{"formula": "WF₆/CH₃CH₂OH thermal ALD process for W on W(110)", "case": "doses: 10 Pa for 2 s then 100 Pa for 10 s, with 5 s purges", "xc": "a mean-field microkinetic model on RPBE//rev-vdW-DF2 (worse than guessing on published processes)", "remark": "this model missed its lab check; no growth of W, with solid WC favoured; that may be false, as this functional puts deposition too far uphill", "net areal density of W atoms added per cycle at 200 °C [atoms/nm²]": 0.00, "net areal density of W atoms added per cycle at 300 °C [atoms/nm²]": -0.010}